Within DFT (r2SCAN), Ni6IrPt (P4/mmm) is found to have an imaginary dielectric function ε2 (interband only) at 0.5 eV of 90, an imaginary dielectric function ε2 (interband only) at 0.75 eV of 45, an imaginary dielectric function ε2 (interband only) at 1 eV of 40, an imaginary dielectric function ε2 (interband only) at 1.25 eV of 39, an imaginary dielectric function ε2 (interband only) at 1.5 eV of 32 and an imaginary dielectric function ε2 (interband only) at 2 eV of 26.
Within r2SCAN+rVV10, La₈Sb₃SeTe₄ (R-3m, #166) is found to have an imaginary dielectric function ε2 (interband only) at 0.5 eV of 12, an imaginary dielectric function ε2 (interband only) at 0.75 eV of 3.1, an imaginary dielectric function ε2 (interband only) at 1 eV of 1.4, an imaginary dielectric function ε2 (interband only) at 1.25 eV of 1.1, an imaginary dielectric function ε2 (interband only) at 1.5 eV of 1.6 and an imaginary dielectric function ε2 (interband only) at 2 eV of 4.3.
calcium yttrium sulfide (Ca₂YS₃) (Immm, #71) was studied in DFT (r2SCAN), where its imaginary dielectric function ε2 (interband only) at 0.5 eV equals 0.53, its imaginary dielectric function ε2 (interband only) at 0.75 eV equals 0.16, its imaginary dielectric function ε2 (interband only) at 1 eV equals 2.2, its imaginary dielectric function ε2 (interband only) at 1.25 eV equals 1.3, its imaginary dielectric function ε2 (interband only) at 1.5 eV equals 0.90 and its imaginary dielectric function ε2 (interband only) at 2 eV equals 0.45.
Within DFT (r2SCAN), Ba2PtIn3 (Cm) is found to have an imaginary dielectric function ε2 (interband only) at 0.5 eV of 51, an imaginary dielectric function ε2 (interband only) at 0.75 eV of 53, an imaginary dielectric function ε2 (interband only) at 1 eV of 36, an imaginary dielectric function ε2 (interband only) at 1.25 eV of 29, an imaginary dielectric function ε2 (interband only) at 1.5 eV of 21 and an imaginary dielectric function ε2 (interband only) at 2 eV of 16.